rearranged form of amorphous Al2O3 with OH, then modified (OH replaced by F: 5.4 per nm²), recoil ejection of AlF from the surface, kick along the outward normal to the group AlF as a whole with ligands that it shared with its neighbours, which has 3 Al-O and 1 F-Al bonds to the surface and whose Al lies 2.24 Å below the highest atom, 1.11 nm² cell at 0 K, one trajectory after a recoil of 21.57 eV, the departing fragment being the kicked atoms with any ligands that hung on them, less any that have broken away by r2SCAN molecular dynamics (remark: a learned potential made the glass) -> maximum force holding the departing fragment back 7.68 eV/Å, rise of the departing fragment at the greatest force 3.50 Å
m-HfO2(-111) surface, modified from bare by replacing O with 2 Cl (3.1 nm⁻²), recoil ejection of Hf from the surface, kick along the outward normal to the Hf atom, which has 4 Hf-O and 2 Hf-Cl bonds to the surface and lies 2.33 Å below the highest atom, 1.31 nm² cell at 0 K, one trajectory after a recoil of 21.91 eV, the departing fragment being the kicked atoms with any ligands that hung on them, less any that have broken away by r2SCAN molecular dynamics (remark: may be off, as the trajectory didn't conserve energy well) -> maximum force holding the departing fragment back 8.22 eV/Å, rise of the departing fragment at the greatest force 0.77 Å